{"formula": "Si•(Si₂Ge) dangling bond near the HfO2/SiO2/Si0.75Ge0.25(001) interface with the Si0.75Ge0.25 held to the Si in-plane lattice", "case": "0.4 Å into the Si0.75Ge0.25 from interface 1, the upper (001) face of Si0.75Ge0.25 against SiO2, total charge 0, reaction: Si-H + H2O → Si-OH + H2", "xc": "RPBE + transition-state theory with a kT/h prefactor", "remark": "one path at one site in one model; more than one step, with one saddle converged; the products have a lower arrangement; not checked against measurements", "log10 of the zero-point-corrected reverse rate per second (at 125 °C)": -2.7, "log10 of the zero-point-corrected reverse rate per second (at 400 °C)": 3.9}
{"formula": "near-interface oxygen vacancy in the a-Al2O3/ZnO(11-20) stack", "case": "2.3 Å into the ZnO from interface 1, total charge 0, reaction: the O vacancy + H2 → 2 H on its cations", "xc": "r2SCAN+rVV10 + transition-state theory with a kT/h prefactor", "remark": "one path at one site in one model; more than one step, with one saddle converged; not checked against measurements", "log10 of the zero-point-corrected reverse rate per second (at 125 °C)": -3.5, "log10 of the zero-point-corrected reverse rate per second (at 400 °C)": 3.4}
{"formula": "unsaturated bond on a Si atom bonded to three other Si atoms, close to the interface of HfO2 on Si(001)", "case": "0.7 Å into the Si from interface 2, the lower (001) face of Si against HfO2, total charge 0, reaction: Si-H + NH3 → Si-NH2 + H2", "xc": "HISS + transition-state theory with a kT/h prefactor", "remark": "one path at one site in one model; an end point may not be fully relaxed; more than one step, with one saddle converged; the products have a lower arrangement; not checked against measurements", "log10 of the zero-point-corrected reverse rate per second (at 125 °C)": -3.9, "log10 of the zero-point-corrected reverse rate per second (at 400 °C)": 3.2}
{"formula": "an N vacancy near the interface of Al2SiO5 on GaN(0001)", "case": "4.1 Å into the GaN from interface 1, the Ga face, (0001), of GaN against Al2SiO5, total charge +1, reaction: the N vacancy + H2 → 2 H on its cations", "xc": "r2SCAN + transition-state theory with a kT/h prefactor", "remark": "one path at one site in one model; the H2 is bound to the site; more than one step, with one saddle converged; not checked against measurements", "log10 of the zero-point-corrected reverse rate per second (at 125 °C)": -9.9, "log10 of the zero-point-corrected reverse rate per second (at 400 °C)": -0.3}
{"formula": "Si dangling bond bonded to two Si atoms and one O atom near the SiO2/strained Si0.75Ge0.25(001) interface, Si0.75Ge0.25 at the in-plane lattice constant of Si", "case": "0.7 Å into the Si0.75Ge0.25 from interface 2, total charge 0, reaction: Si• + H2O → Si-OH + H", "xc": "r2SCAN+rVV10 + transition-state theory with a kT/h prefactor", "remark": "one path at one site in one model; the bonds that change differ from those named; the released atom ends up bonded, not free; only one step of a longer route, starting from an intermediate; not checked against measurements", "log10 of the zero-point-corrected reverse rate per second (at 125 °C)": 0.5, "log10 of the zero-point-corrected reverse rate per second (at 400 °C)": 5.8}
{"formula": "near-interface Ga dangling bond with three As back-bonds at Al2O3/In0.5Ga0.5As(110)", "case": "0.8 Å into the In0.5Ga0.5As from interface 2, the lower (110) face of In0.5Ga0.5As against Al2O3, total charge 0, reaction: Ga-H → bare Ga + H in a nearby bond", "xc": "HSE06 + transition-state theory with a kT/h prefactor", "remark": "one path at one site in one model; the bonds that change differ from those named; the products have a lower arrangement; not checked against measurements", "log10 of the zero-point-corrected reverse rate per second (at 125 °C)": 7.5, "log10 of the zero-point-corrected reverse rate per second (at 400 °C)": 9.9}
{"formula": "Si DB (back-bond neighbors: 1 Ge, 1 O, 1 Si) near the SiO2/strained Si0.5Ge0.5(001) interface (in-plane lattice constant of Si)", "case": "0.7 Å into the Si0.5Ge0.5 from interface 2, total charge 0, reaction: Si-H + HF → Si-F + H2", "xc": "r2SCAN+rVV10 + transition-state theory with a kT/h prefactor", "remark": "one path at one site in one model; the products have a lower arrangement; not checked against measurements", "log10 of the zero-point-corrected reverse rate per second (at 125 °C)": -7.7, "log10 of the zero-point-corrected reverse rate per second (at 400 °C)": 0.9}
{"formula": "N3≡Ga• dangling bond near the SiO2/GaN polar-face interfaces", "case": "0.7 Å into the GaN from interface 1, the Ga face, (0001), of GaN against SiO2, total charge 0, reaction: among the atoms of Ga-H + H′2, a step that breaks Ga-O, Ga-H and H-H and forms Ga-H and H-H", "xc": "HISS + transition-state theory with a kT/h prefactor", "remark": "one path at one site in one model; a more direct path may be much lower; the products have a lower arrangement; not checked against measurements", "log10 of the zero-point-corrected reverse rate per second (at 125 °C)": 8.2, "log10 of the zero-point-corrected reverse rate per second (at 400 °C)": 10.3}